First-principles data

crystal, space group, system, method, result
tetragonal MoNb, "P4/mmm, #123", using the NbRh cell parameters, PBEsol, average nearest-neighbor distance 2.769 Å; average distance from the Mo site to its 12 nearest neighbors 2.789 Å
Sb₂S₃, -, "isolated sheet, +2% in-plane uniaxial strain perpendicular to the shortest lattice vector, other dimensions fixed", PBEsol, average nearest-neighbor distance 2.499 Å; height difference Δz between the highest and lowest atoms 4.856 Å; minimum first-shell coordination distance d_min of Sb 2.426 Å; maximum distance from Sb to its first-shell neighbors 2.887 Å
rhombohedral YNaAsBr, "R3m, #160", "+2% (0001) biaxial strain, out-of-plane dimension fixed", LDA, average nearest-neighbor distance 2.869 Å; minimum first-shell coordination distance d_min of Y 2.746 Å; maximum distance from Y to its first-shell neighbors 3.072 Å
NiSb2O6, P-31m, on the lattice of NiAs2O6, PBEsol, average nearest-neighbor distance 1.944 Å; average distance from the Sb site to its 6 nearest neighbors 1.943 Å
6H-SiC, "P6₃mc, #186", "+2% (101̄0) biaxial strain, out-of-plane dimension fixed", PBE, average nearest-neighbor distance 1.908 Å; minimum first-shell coordination distance d_min of C 1.907 Å; maximum distance from C to its first-shell neighbors 1.938 Å
monoclinic Al₂In₄P₅As, "Pm, #6", using the In₄Ga₂P₅As cell parameters, PBE, average nearest-neighbor distance 2.479 Å; average distance from the Al site to its 4 nearest neighbors 2.427 Å
Pb2FeTaO6, P4/mmm, on the lattice of Ba2FeTaO6, PBE, average nearest-neighbor distance 2.163 Å; average distance from the Pb site to its 12 nearest neighbors 2.922 Å
SnSi2, Imm2, +1.12% shear strain between [010] and [001], PBE, average nearest-neighbor distance 2.454 Å; minimum first-shell coordination distance d_min of Sn 2.597 Å; maximum distance from Sn to its first-shell neighbors 2.634 Å
WTe₂, -, "isolated sheet, +0.8% equibiaxial in-plane strain", PBEsol, average nearest-neighbor distance 2.718 Å; height difference Δz between the highest and lowest atoms 3.604 Å; minimum first-shell coordination distance d_min of Te 2.718 Å; maximum distance from Te to its first-shell neighbors 2.718 Å
AlB2-type TiB2, P6/mmm, +2.25% shear strain between [0001] and [1-100], PBE, average nearest-neighbor distance 1.952 Å; minimum first-shell coordination distance d_min of Ti 2.354 Å; maximum distance from Ti to its first-shell neighbors 2.407 Å
hexagonal TeN₂, "P6₃/mmc, #194", using the WN₂ cell parameters, PBEsol, average nearest-neighbor distance 1.551 Å; average distance from the Te site to its 6 nearest neighbors 2.126 Å
trigonal SnZrS₃Se, "P3m1, #156", using the TiSnS₃Se cell parameters, PBE+D3(BJ), average nearest-neighbor distance 2.561 Å; average distance from the Zr site to its 6 nearest neighbors 2.539 Å